DFT results

Compound & Case & Functional & Shortest bond from adsorbate C to surface Cu [Å] \\
\hline
CH$_2$(ads) on clean Cu(111) & coverage 1.14 per nm², intact & RPBE & 2.00 \\